First-principles data

[DFT (PBE)] Zn₅MgO₆ in No. 157, -1.5% (0001) biaxial strain: hole conductivity effective mass (directional harmonic mean) = 0.596 m₀, strain energy = 3.809 meV/atom, mean in-plane stress σ∥ (positive = tensile) = -3.201 GPa
[DFT (PBE)] SnBiSbTe4, sheet, -3% biaxial strain in its plane: hole conductivity effective mass (directional harmonic mean) = 0.168 m₀, strain energy = 13.42 meV/atom, mean in-plane 2D stress (positive = tensile) = -3.150 N/m